First-principles data

orthorhombic Ge2N2O in Imm2, No. 44 (+1% (100) biaxial strain) was studied in r2SCAN+rVV10, where its electron effective mass m* equals 0.32 mₑ.
Ge2Sn3ZnO6 in P4mm was studied in r2SCAN+rVV10, where its electron effective mass m* equals 0.39 mₑ.